Computed values

compound	case	theory	remark	stable defect charge with Fermi energy at the valence band top of β-Ga2O3 [e]	favored defect charge state with the Fermi level at E_C of β-Ga2O3 [e]
N on O's site with added H near the interface of amorphous Al2O3 on β-Ga2O3(-201)	5.9 Å into the β-Ga2O3 from interface 1	HSE06	one site in one model; shallow levels aren't counted; its depth differs with its charge	1	0.00
oxygen vacancy near the a-SiO2/β-Ga2O3(-201) interface	site 3.8 Å inside β-Ga2O3, measured from interface 2, coordinated by 3 Ga	r2SCAN	one site in one model; shallow levels aren't counted	2	0.00